{"compound": "Cu", "space_group": "Fm-3m", "system": "ordered alloy with Li on 1 of 16 Cu sites, neutral Cu15Li cell of symmetry Im-3m", "method": "RPBE", "lattice constant a_avg expressed for the parent unit cell [angstrom]": 3.677}
{"compound": "W", "space_group": "Im-3m", "system": "ordered alloy formed by replacing 1 out of every 16 W atoms with Os, neutral W15Os supercell, space group Pm-3m", "method": "DFT-r2SCAN", "lattice constant a_avg expressed for the parent unit cell [angstrom]": 3.160}
{"compound": "InP", "space_group": "F-43m", "system": "ordered alloy formed by replacing 1 out of every 8 P atoms with Bi, neutral In8P7Bi supercell, space group F-43m", "method": "DFT-r2SCAN", "lattice constant a_avg expressed for the parent unit cell [angstrom]": 6.011}
{"compound": "GaN", "space_group": "P63mc", "system": "ordered alloy formed by replacing 1 out of every 8 Ga atoms with Mg, hexagonal wurtzite, P3m1-symmetric Ga7MgN8 simulation cell with no net charge", "method": "DFT-r2SCAN", "lattice constant a_avg expressed for the parent unit cell [angstrom]": 3.204, "average c-axis length normalized to the host unit cell [angstrom]": 5.218}